Task: estimate the HSE06 + SOC result for a SiGe (50% Ge)/Si heterostructure, coherently strained to (001)-oriented Si0.53125Ge0.46875.
Answer: electron barrier from Si0.5Ge0.5 into Si -0.441 eV, hole barrier from Si0.5Ge0.5 into Si 0.281 eV, calculated bandgap of Si0.5Ge0.5 0.974 eV and calculated bandgap of Si 0.814 eV
Experiment gives the interface of Si with Si0.5Ge0.5 a conduction band offset of 60 meV (in size, film, 298 K, superlattice layers thicker than critical thickness, approximate, I-V transport) and a valence band offset of 240 meV (Si0.5Ge0.5's edge is the higher, film, strained, on Si0.75Ge0.25 buffer, error 60 meV, in situ x-ray photoemission).

Task: estimate the r2SCAN+rVV10 result for D03 LaMg3(110) grown on fcc Cu(110), fit 3.
Answer: work of separation W_sep 2.54 J/m^2, shortest film–substrate distance 2.48 Å and Φ(LaMg3) − Φ(Cu) -0.949 eV

Q: What does HSE06 + SOC give for an InGaAs (18.75% In)/Al0.875Ga0.125As0.8125P0.1875 heterostructure, coherently strained to (001)-oriented GaAs?
A: The electron barrier from In0.1875Ga0.8125As into Al0.875Ga0.125As0.8125P0.1875 is 0.260 eV, the hole barrier from In0.1875Ga0.8125As into Al0.875Ga0.125As0.8125P0.1875 is 0.654 eV, the calculated bandgap of In0.1875Ga0.8125As is 1.03 eV and the calculated bandgap of Al0.875Ga0.125As0.8125P0.1875 is 1.95 eV.

Task: estimate the r2SCAN+rVV10 result for P42/mnm IrO2(100) on I4/mcm CuAl2(211).
Answer: work of separation W_sep 4.41 J/m^2, shortest film–substrate distance 1.75 Å and Φ(IrO2) − Φ(CuAl2) 1.89 eV

Q: What does r2SCAN+rVV10 give for Fm-3m TiN(100) on P63/mmc AgAlO2(10-10) (remark: this method failed a lab check: work of separation)?
A: The work of separation W_sep is 1.48 J/m^2.

Q: What does r2SCAN+rVV10 with HSE06 band edges give for a bcc V(100)/hexagonal AlN(10-10) Schottky contact (remark: this method failed a lab check: a barrier's change between two metals on one substrate)?
A: The electron Schottky barrier is 1.73 eV and the hole Schottky barrier is 3.91 eV.

Q: What does r2SCAN+rVV10 give for orthorhombic PdGe(101) grown on hexagonal LaSeF(10-12), fit 2?
A: The shortest film–substrate distance is 2.52 Å and the interface dipole Δ is 1.28 eV.

Q: What does r2SCAN+rVV10 give for Sb(0001) in contact with V2C(110)?
A: The work of separation W_sep is 2.57 J/m^2, the effective work of adhesion min(W_sep, 2γ_metal) is 0.601 J/m^2, the contact angle (CA) is 0 deg and the film–substrate separation is 1.29 Å.

Q: What does r2SCAN+rVV10 give for rutile RuO2(100) grown on cubic BaF2(111), fit 3 (remark: this method failed a lab check: work of separation)?
A: The work of separation W_sep is 0.734 J/m^2.

Task: estimate the r2SCAN+rVV10 result for the InOCl bilayer.
Answer: ideal work of separation 0.205 J/m^2, interfacial shear stiffness 17.9 GPa/nm and vertical separation Δz from the lower layer's top atom to the upper layer's bottom atom 2.49 Å

Task: estimate the r2SCAN+rVV10 result for P21/m TaSe3(001) on Pca21 HfO2(100), fit 2 (remark: this method failed a lab check: work of separation).
Answer: work of separation W_sep 0.241 J/m^2

Task: estimate the r2SCAN+rVV10 result for orthorhombic Y3Ge5(010) grown on C49 ZrSi2(001).
Answer: work of separation W_sep 1.87 J/m^2, shortest film–substrate distance 2.43 Å and Φ(Y3Ge5) − Φ(ZrSi2) -0.858 eV

Q: What does HSE06 give for GaPO4 (C2221)?
A: The electron Fermi-surface complexity factor calculated with the HSE06 hybrid functional is 1, the smallest principal electron effective mass (HSE06) is 0.53 m0, the effective mass m* of electrons along the axis of largest mass from the HSE06 hybrid functional is 0.54 m0, the smallest HSE06 direct gap between the first and second conduction bands near the band edge is 2.5 eV, the assured Nv*K* for electrons (HSE06) is 1 and the assured conduction-band density of states effective mass at the HSE06 level is 0.52 m0.

Q: What does r2SCAN+rVV10 with HSE06 band edges give for 1L-GeSe on an Al(110) electrode (remark: the sheet didn't stay whole; this method failed a lab check: a barrier's change between two contacts, against spectra)?
A: The electron Schottky barrier is 0.797 eV and the hole Schottky barrier is 1.07 eV.

Task: estimate the r2SCAN+rVV10 result for trigonal HfSe2(0001) grown on c-BN(110).
Answer: work of separation W_sep 0.309 J/m^2, shortest film–substrate distance 3.26 Å and interface dipole Δ 0.113 eV

Task: estimate the r2SCAN+rVV10 result for stannite Ag2ZnSnS4(001) grown on orthorhombic Sb2S3(100).
Answer: work of separation W_sep 0.369 J/m^2, shortest film–substrate distance 2.54 Å and interface dipole Δ 0.512 eV

Task: estimate the r2SCAN+rVV10 result for P-3m1 Sb2Te(0001) on Cmcm NiB(010), fit 3.
Answer: work of separation W_sep 0.993 J/m^2, shortest film–substrate distance 2.49 Å and Φ(Sb2Te) − Φ(NiB) -0.988 eV

Task: estimate the r2SCAN+rVV10 with HSE06 band edges result for hexagonal MoSe2(0001) covered by tetragonal LaOF(100), fit 2.
Answer: hole barrier from LaOF into MoSe2 -0.837 eV and electron barrier from MoSe2 into LaOF 4.16 eV

Task: estimate the r2SCAN with HSE06 band edges result for MoSi2 on a GaSb(110) substrate (remark: this method failed a lab check: a barrier's change between two contacts on one III–V crystal; this method failed a lab check: a barrier's change between two nitrides or other such compounds on Si or Ge).
Answer: electron Schottky barrier 0.285 eV and hole Schottky barrier 0.252 eV

Q: What does r2SCAN+rVV10 give for R-3m Pt3Te4(0001) on Fm-3m Rb2PbCl6(111) (remark: this method failed a lab check: work of separation)?
A: The work of separation W_sep is 0.319 J/m^2.

Q: What does r2SCAN+rVV10 give for delafossite PtCoO2(0001) grown on hexagonal K3As(0001) (remark: this method failed a lab check: work of separation)?
A: The work of separation W_sep is 2.18 J/m^2.

Q: What does r2SCAN+rVV10 give for tetragonal TaMoN(001) grown on cubic Ir(100)?
A: The work of separation W_sep is 3.17 J/m^2, the shortest film–substrate distance is 2.70 Å and the Φ(TaMoN) − Φ(Ir) is -3.04 eV.

Q: What does r2SCAN+rVV10 with HSE06 band edges give for P63/mmc MoTe2(0001) on Cmc21 K2S3(110)?
A: The hole barrier from MoTe2 into K2S3 is -0.233 eV and the electron barrier from K2S3 into MoTe2 is -1.39 eV.

Task: estimate the r2SCAN+rVV10 result for hexagonal Nb2AlC(0001) grown on α-SrTa2O6(100) (remark: this method failed a lab check: work of separation).
Answer: work of separation W_sep 1.80 J/m^2